DFT results

| compound | space group | case | theory | remark | result |
|---|---|---|---|---|---|
| amorphous oxide of Ga and Zn in the atomic ratio 2:1 | - | Ga atom (bonded to 5 O; to 4 O without the defect; 3.91 Å from the defect) at interstitial H (charge -1; as a hydroxyl; nearest metals Ga at 2.4 Å, Zn at 2.5 Å, Ga at 2.7 Å, Zn at 2.8 Å and Ga at 2.9 Å) | r2SCAN meta-GGA | not checked against measurements; a learned potential made the glass; metals trap two of the electrons; includes a lasting rearrangement of the glass; without the cell's charged background, about 0.2 eV higher per unit of positive charge; with the core hole its sign may differ | Ga 1s BE shift (initial state only) vs. mean Ga BE of the defect-free film -0.05 eV; initial-state chemical shift of the Ga 1s XPS binding energy from the same atom's defect-free value -0.01 eV |
| the reaction Rh(hfac)(CO)2* → Rh(hfac)(CO)* + CO* on Rh(111) precovered with 5.7 NH per nm² | - | 1.57 nm² cell, hfac: hexafluoroacetylacetonate | harmonic transition-state theory on rev-vdW-DF2 | this method missed its lab check on clean surfaces' barriers; may be too fast, as any rise to the separated fragments isn't counted | base-10 logarithm of the forward reaction rate constant in s⁻¹ at 200 °C 9.8; base-10 logarithm of the forward reaction rate constant in s⁻¹ at 300 °C 10.4; base-10 logarithm of the forward reaction rate constant in s⁻¹ at 400 °C 10.8; common logarithm of the reaction probability per surface collision from the gas phase at 300 °C, layer blocking not included 0.0 |
| hydroxylated α-Al2O3(0001), with 5.1 terminal OH and 5.1 bridging OH per nm² | - | surface O atom (bonded to H and Al, and to Hf of the adsorbate; level with the adsorbate-free surface's top heavy atom; one of 2 alike) beside intact adsorbed HfCl4, coverage 0.73 per nm² | r²SCAN ΔSCF on r²SCAN+rVV10 geometries | its lab check passed, but had no case like this; a bond of the surface opens | EB(O 1s) (adsorbate-free surface E_vac = 0, calibrated to one experimental line) 538.49 eV; O 1s BE shift from the substrate signal 1.97 eV; initial-state contribution to the O 1s core-level shift relative to the substrate peak 1.44 eV; final-state term of ΔEB(O 1s) relative to the substrate peak 0.53 eV |
| HfO2 | Pca21 | Ta on Hf's site next to Y on Hf's site, charge -1, spin 1/2, about C1 symmetry, nucleus: Hf with 7 O at 2.04 to 2.24 Å, 3.47 Å from the atom with the most spin | r²SCAN on HSE06 geometries | hardly checked against measurements for such a metal; the electron may be partly the host's own; the isotropic part lacks core polarization | ¹⁷⁷Hf isotropic hyperfine parameter a_iso 9.12 MHz; axial part (A∥ − A_iso)/2 of the ¹⁷⁷Hf hyperfine tensor -0.30 MHz |
| BaTiO3–BaZrO3 perovskite superlattice with (110) orientation | - | 2 and 2 cation planes in turn, stress-free, space group Pma2, pseudocubic axes a ≤ b | DFT-LDA | the same calculation in PBEsol on the r2SCAN+rVV10 structure missed its lab check | optical dielectric constant along the a axis 5.53; ε∞ (E ∥ b) 5.53; ε∞ (E ∥ c) 5.17 |
| O3 adsorbed on GaN(0001), with three F for every four top Ga atoms | - | coverage 0.95 per nm², intact | r²SCAN+rVV10 | the gap nearly closes, so it's sensitive to the cell and method; the slab has an unscreened polarization field; a bond of the surface opens | surface distortion energy 1.19 eV; adsorbate distortion energy 0.41 eV; interaction energy between the deformed adsorbate and the deformed surface -2.87 eV; nonlocal dispersion contribution to the adsorption energy -0.31 eV; change in zero-point vibrational energy on adsorption 0.05 eV; maximum harmonic frequency of the adsorbate 1078 cm-1 |
| the reaction Si2H6* → 2 SiH3* on Si-terminated Mo3Si(110) precovered with 5.9 I per nm² | - | 1.35 nm² cell | r²SCAN+rVV10//rev-vdW-DF2 | the same calculation in rev-vdW-DF2 missed its lab check on clean surfaces' barriers; the layer rearranges into a higher form than its reference, and a lower one may exist; it binds differently on the clean surface; the clean surface's value is doubtful | change in apparent activation energy relative to the clean surface, both measured from the gas phase 3.42 eV |
| polar orthorhombic (Pca21) ZrO2 with S on 1.56% of the anion sites | - | Zr32O63S cell at zero stress, coherent polarization reversal along the Pbcm pathway, O ions moving across the cation planes | r²SCAN+rVV10 | this method missed its lab check; real films switch at far lower fields | intrinsic coercive field from max. dE/dP along the path, forward switching 12.4 MV/cm; intrinsic coercive field from the maximum slope of the switching path, backward 12.4 MV/cm |
| Nb4N3 | I4/mmm | Fe-on-N substitution (Fe_N), lowest of the nonequivalent sites, elemental-reference or zero-vacancy-energy bounds for the rich limits, equilibrium with other compounds disregarded | optB86b-vdW on r²SCAN geometries | not checked against measurements | dissolution energy of Fe from bulk Fe (Nb-rich) 2.81 eV; dissolution energy of Fe from bulk Fe (N-rich) 5.49 eV |
| Cd-substituted perovskite CaTiO3 (1 Cd on Ca sites per 8 formula units) | - | relaxed to zero stress, space group Pm, pseudocubic a ≤ b ≤ c, monodomain at 0 K, strain clamped | DFT (PBEsol) | the same calculation in r2SCAN+rVV10 missed its lab check; the perovskite cell's tilts and polarity may come from its cation order; the cell is polar, so this may be a frozen ferroelectric's response; r2SCAN+rVV10 overestimates undoped CaTiO3's permittivity | smallest principal value of the zero-frequency dielectric tensor 112; median eigenvalue of the static permittivity tensor εs 215; static dielectric constant κ along the highest-permittivity principal axis 259 |
| zincblende GaAs | F-43m | S-vacancy pair (S_As–V_Ga), charge -1, spin 1/2, about Cs symmetry, nucleus: As with 4 Ga at 2.45 to 2.47 Å, 4.17 Å from the atom with the most spin, mean of 2 alike | r²SCAN on HSE06 geometries | - | Voronoi spin population of the atom 0.022 electrons |
| bare Co(0001) slab | - | Zn atom (in C2H5Zn; bonded to C, and to 3 Co of the surface) of the adsorbed product of the step ZnEt2 → ZnEt* + Et*, θ = 1.19 nm⁻² | PBEsol ΔSCF on r²SCAN+rVV10 geometries | its lab check passed, but had no case like this; its calibration, in a metal, may not carry over; the product may have lower forms | Zn 2p3/2 binding energy (referenced to the Fermi level, calibrated to one measured line) 1021.09 eV |
| amorphous oxide of In and Ga in the atomic ratio 2:1 | - | O atom (bonded to 1 In and 2 Ga at 1.84 to 2.10 Å), defect-free, melt-quenched sample 3 | HSE06 on r²SCAN geometries | such values missed their lab check; a learned potential made the glass | NQCC C_Q for ¹⁷O 4.78 MHz |
| N,F-codoped monoclinic Hf0.5Zr0.5O2 (P21/c) with N on 3.12% and F on 3.12% of anion sites | - | zero external stress, random alloy modelled by one Hf16Zr16O60N2F2 SQS | r2SCAN meta-GGA | not checked against measurements | energy relative to the polar orthorhombic Pca2_1 phase -62.3 meV per formula unit |
| h-BN | P63/mmc | C-H pair (C_B–H_i), at the measured lattice, charge +1, spin 1/2, about C3v symmetry, nucleus: N with 1 C at 1.43 Å and 2 B at 1.47 Å, 2.03 Å from the atom with the most spin, mean of 3 alike | HSE06 hybrid DFT | this charge is never the stable one | smallest-magnitude principal value of the ¹⁴N hyperfine tensor 1.86 MHz; ¹⁴N principal hyperfine coupling constant (middle by magnitude) 2.15 MHz; principal ¹⁴N hyperfine coupling constant of largest magnitude 28.5 MHz; core contribution to A_iso(¹⁴N) -8.70 MHz |
| gaseous W(CO)5(PMe3)⁺ | - | doublet, cation of: pentacarbonyl(trimethylphosphine)tungsten | ωB97X-D3(BJ) | - | highest Hirshfeld spin population on one carbonyl ligand 0.12; sum of Hirshfeld atomic spin populations over the PMe3 ligand 0.05 |